First-principles data

At the r2SCAN+rVV10 level, NiAl(110) bonded to Mo-ended Mo3Si(001) (A15 type) shows a reversible work per unit area to separate the interface into two free surfaces of 3.37 J m-2, a W_adh (upper limit 2 × metal surface energy) of 3.37 J m-2, a θc of 47 deg and an interlayer distance at the interface of 1.54 Å.
According to r2SCAN+rVV10, Pd(111) bonded to LaGaO3(010) (orthorhombic perovskite type) has an interlayer distance at the interface of 1.82 Å.
At the r2SCAN+rVV10 level, monoclinic Y2SiO5(10-1) on rhombohedral CuRhO2(10-14) shows a d_min (film–substrate) of 1.67 Å.
At the r2SCAN+rVV10 level, cubic CoSi2(111) on rhombohedral Sb2Te3(0001) (remark: this method failed a lab check: work of separation) shows a work per unit area to separate the interface into two free surfaces of 0.55 J m-2.
According to r2SCAN+rVV10 with HSE06 band edges, Pt(111) bonded to Nb2O5(111) (B-type pentoxide type) has an n-type Schottky barrier of 1.22 eV.
At the r2SCAN meta-GGA level, the Si(111)–RuAl interface shows an interface energy of 0.26 J m-2.
According to r2SCAN+rVV10 with HSE06 band edges, monolayer TiS3 on Au(100) (remark: this method failed a lab check: a barrier's change between two contacts, against spectra) has an n-type Schottky barrier of 0.258 eV and a p-type Schottky barrier of 0.857 eV.
According to HSE06+SOC, the InP/In0.875Al0.125As0.1875P0.8125 heterojunction grown on In0.25Ga0.75As(110) has an Ec(In0.875Al0.125As0.1875P0.8125) - Ec(InP) of 0.075 eV, an Ev(InP) - Ev(In0.875Al0.125As0.1875P0.8125) of -0.027 eV, a computed band gap of InP of 1.430 eV and a computed band gap of In0.875Al0.125As0.1875P0.8125 of 1.477 eV.
According to r2SCAN meta-GGA, the Si0.1Zr0.9O2–MoS2 monolayer interface (remark: a learned potential made the glass; this method failed its lab check) has an insulator density of 4.915 g cm⁻³ and a gate dielectric optical permittivity ε_opt of 4.237.
At the r2SCAN meta-GGA level, Hf2Si on CdSe(0001) shows an interface energy of 0.08 J m-2.
According to HSE06+SOC, CdSe0.4375Te0.5625/Zn0.0625Mg0.9375Te on MgTe(001) has an Ec(Zn0.0625Mg0.9375Te) - Ec(CdSe0.4375Te0.5625) of 1.313 eV, an Ev(CdSe0.4375Te0.5625) - Ev(Zn0.0625Mg0.9375Te) of 0.454 eV, a computed band gap of CdSe0.4375Te0.5625 of 1.111 eV and a computed band gap of Zn0.0625Mg0.9375Te of 2.877 eV.
At the r2SCAN+rVV10 with HSE06 band edges level, a hcp Tl(10-10)/tetragonal Ba2HfS4(001) stack (remark: this method failed a lab check: a barrier's change between two metals on one substrate) shows an n-type Schottky barrier of -0.02 eV and a p-type Schottky barrier of 1.65 eV.
According to r2SCAN+rVV10, I4/mmm HfH2(112) on P-4m2 InGaP2(100) [zincblende (110)] (remark: this method failed a lab check: work of separation) has a work per unit area to separate the interface into two free surfaces of 1.82 J m-2.
At the r2SCAN+rVV10 level, tetragonal Y2Ge2O7(001) on tetragonal PtS(101) shows a d_min (film–substrate) of 2.03 Å.
According to r2SCAN+rVV10, Im-3m Cs(110) on F-43m AlAs(110) (remark: this method failed a lab check: work of separation) has a work per unit area to separate the interface into two free surfaces of 0.69 J m-2.
According to r2SCAN meta-GGA, the SiGe(110)–LaRh2 interface has an interface energy of -0.46 J m-2.
According to r2SCAN meta-GGA, a crystalline Ir3Cu gate on HfSiO4, with 7 interfacial O atoms per nm² (remark: a learned potential made the glass; this method failed its lab check) has an effective metal work function of 6.518 eV.
According to r2SCAN meta-GGA, crystalline MoTiN2 on amorphous Al2O3 with 2 O/nm² between them (remark: a learned potential made the glass) has an electrode work function (WF) after interface cleavage of 4.577 eV and an unrelaxed work of separation of 2.522 J m-2.
According to r2SCAN meta-GGA, the Dy0.7Zr0.3O1.41N0.16–InSb interface (remark: a learned potential made the glass; this method failed its lab check) has an insulator density of 7.318 g cm⁻³ and a gate dielectric optical permittivity ε_opt of 4.230.
According to r2SCAN+rVV10 with HSE06 band edges, Pm-3m CoGa(110) on F-43m GaP(110) (remark: this method failed a lab check: a barrier's change between two metals on one substrate) has an n-type Schottky barrier of 1.01 eV and a p-type Schottky barrier of 1.20 eV.
At the r2SCAN meta-GGA level, the Ga2AsP(001)–Ti2AlC interface shows an interface energy of -0.25 J m-2.
According to r2SCAN+rVV10, chalcopyrite MgGeAs2(101) on rhombohedral MgPdF6(11-20) has a work per unit area to separate the interface into two free surfaces of 2.94 J m-2, a d_min (film–substrate) of 1.89 Å and an interface dipole of -3.32 eV.
At the r2SCAN+rVV10 level, Cu(111) bonded to NiGe(011) (MnP type) shows a reversible work per unit area to separate the interface into two free surfaces of 2.55 J m-2, a W_adh (upper limit 2 × metal surface energy) of 2.55 J m-2, a θc of 68 deg and an interlayer distance at the interface of 1.74 Å.
At the dielectric-dependent PBE0 level, amorphous AlSmO3 on InGaAs2 (remark: a learned potential made the glass; this method failed its lab check; 4f levels left out) shows a computed Eg,ins of 6.228 eV.
At the r2SCAN+rVV10 level, rutile IrO2(100) on cubic NbRuSb(110) shows a d_min (film–substrate) of 1.98 Å and an interface dipole of 1.63 eV.
At the HSE06+SOC level, the GaSb0.4375As0.5625/Zn0.6875Cd0.3125Se0.5625Te0.4375 heterojunction grown on GaSb0.4375As0.5625(110) shows an Ev(GaAs0.5625Sb0.4375) - Ev(Zn0.6875Cd0.3125Se0.5625Te0.4375) of 0.701 eV, a computed band gap of GaSb0.4375As0.5625 of 0.747 eV and a computed band gap of Zn0.6875Cd0.3125Se0.5625Te0.4375 of 1.615 eV.
According to r2SCAN meta-GGA, a Pt3Al gate on HfO2 (remark: a learned potential made the glass) has an electrode work function (WF) after interface cleavage of 4.898 eV and an unrelaxed work of separation of 2.023 J m-2.
At the r2SCAN meta-GGA level, a crystalline AgW gate on ZrO2, with 7 interfacial O atoms per nm² (remark: a learned potential made the glass) shows an electrode work function (WF) after interface cleavage of 5.274 eV and an unrelaxed work of separation of 2.059 J m-2.
According to r2SCAN+rVV10, Fm-3m LaTe(100) on F-43m ScNiSb(110) (remark: this method failed a lab check: work of separation) has a work per unit area to separate the interface into two free surfaces of 1.24 J m-2.
At the r2SCAN+rVV10 with HSE06 band edges level, a rock-salt HoS(100)/tetragonal ZnSnAs2(100) stack (remark: this method failed a lab check: a barrier's change between two metals on one substrate; 4f levels left out) shows an n-type Schottky barrier of -0.08 eV and a p-type Schottky barrier of 0.72 eV.
At the r2SCAN with hybrid band edges level, the Ga0.6Nb0.4O1.9–GaN interface (remark: a learned potential made the glass) shows a valence band offset (barrier for holes) of 1.338 eV.
At the r2SCAN meta-GGA level, RhSn on InGaAs2(001) shows an interface energy of 0.85 J m-2.